According to r²SCAN + T-matrix and Boltzmann transport, Mo on C's site in 3C-SiC in F-43m (charge +2, Mo relaxed off the site, no free-carrier scattering, 1e20 defects/cm³) (remark: this method missed its lab check on dopants that give free carriers; the defect's scattering is probably a little low; may not be converged in the phonon mesh) has a κL (300 K, defect IFC perturbation only) of 216 W/m·K.